[r2SCAN meta-GGA] AlAs:Te (F-43m, N_Te = 3.4×10²⁰ cm⁻³, 1.56% of As sites), periodic array of neutral dopants, at the undoped r2SCAN lattice, no spin-orbit coupling (remark: not checked against measurements): EF − EC (undoped host with the same number of electrons in jellium) = 0.219 eV
[r2SCAN meta-GGA] MgZnO2 (Pmc21) with 6.25% of the O sites occupied by H (2.6×10²¹ cm⁻³), ordered alloy, periodic array of neutral dopants, site beside 2 Mg and 2 Zn, at the undoped r2SCAN lattice, site symmetry m, no spin-orbit coupling (remark: not checked against measurements; another form is close in energy, and other methods may prefer it): EF − EC (undoped host with the same number of electrons in jellium) = 1.576 eV
[HSE06 on r²SCAN geometries] AlP:Te (F-43m, N_Te = 7.6×10²⁰ cm⁻³, 3.12% of P sites), periodic array of neutral dopants, at the undoped r2SCAN lattice, no spin-orbit coupling (remark: not checked against measurements): rigid-band EF − E_CBM of the pure host at equal electron concentration = 0.363 eV, rigid-band density of states at the Fermi level of the undoped host at the same electron concentration = 3.6e+21 per eV per cm³
[TASK on r²SCAN geometries] InAs (F-43m) with Pb on 1.56% of the In sites (2.8×10²⁰ cm⁻³), periodic array of neutral dopants, at the undoped r2SCAN+rVV10 lattice, no spin-orbit coupling (remark: not checked against measurements; dopant states pin the Fermi level, so the carrier count is an estimate): εF − εc = 0.596 eV
[TASK on r²SCAN geometries] 2H-CdSe (P6₃mc) doped with I at 6.25% of the Se sites (1.1×10²¹ I per cm³), periodic array of neutral dopants, at the undoped r2SCAN+rVV10 lattice, no spin-orbit coupling (remark: not checked against measurements): εF − εc = 1.336 eV
[TASK on r²SCAN geometries] Se-substituted AlAs (F-43m, As-site dopant fraction 6.25%, dopant concentration 1.4×10²¹ cm⁻³), periodic array of neutral dopants, at the undoped r2SCAN lattice, no spin-orbit coupling (remark: not checked against measurements): εF − εc = 0.525 eV
[r²SCAN on r²SCAN+rVV10 geometries] hexagonal 2H-MoSe2 (P63/mmc) with Se sites 1% occupied by Cl (3.2×10²⁰ dopants/cm³), bulk layered crystal, periodic array of neutral dopants, at the undoped r2SCAN+rVV10 lattice, site symmetry 3m, no spin-orbit coupling (remark: not checked against measurements; another form is close in energy, and other methods may prefer it; the sampled k-points may miss some valleys): EF − EC (undoped host with the same number of electrons in jellium) = 0.083 eV
[r2SCAN meta-GGA] BAs:Se (F-43m, N_Se = 5.7×10²⁰ cm⁻³, 1.56% of As sites), periodic array of neutral dopants, at the undoped r2SCAN lattice, no spin-orbit coupling (remark: not checked against measurements): EF − EC (undoped host with the same number of electrons in jellium) = 0.199 eV
[LAK on r²SCAN geometries] MgZnO2 (Pmc21) with 12.5% of the Zn sites occupied by Ce (2.6×10²¹ cm⁻³), ordered alloy, periodic array of neutral dopants, at the undoped r2SCAN lattice, no spin-orbit coupling (remark: not checked against measurements): EF − EC (undoped host with the same number of electrons in jellium) = 1.561 eV
[r2SCAN meta-GGA] 4H polytype of SiC (P6₃mc) in which bismuth occupies 1.56% of the carbon sites (7.6×10²⁰ dopants per cm³), periodic array of neutral dopants, site beside 4 Si (hexagonal), at the undoped r2SCAN lattice, site symmetry 3m, no spin-orbit coupling (remark: not checked against measurements; another form is close in energy, and other methods may prefer it): EF − EC (undoped host with the same number of electrons in jellium) = 0.290 eV
[r2SCAN meta-GGA] cubic SrTiO3 (Pm-3m) with a 1.23% Cl fraction on the O sublattice (6.2×10²⁰ cm⁻³), periodic array of neutral dopants, at the undoped r2SCAN lattice, no spin-orbit coupling (remark: not checked against measurements; forms that distort the whole host were lower): EF − EC (undoped host with the same number of electrons in jellium) = 0.112 eV
[LAK on r²SCAN geometries] GaSb:Se (F-43m, N_Se = 2.7×10²⁰ cm⁻³, 1.56% of Sb sites), periodic array of neutral dopants, at the undoped r2SCAN+rVV10 lattice, no spin-orbit coupling (remark: not checked against measurements; the sampled k-points may miss some valleys): EF − EC (undoped host with the same number of electrons in jellium) = 0.348 eV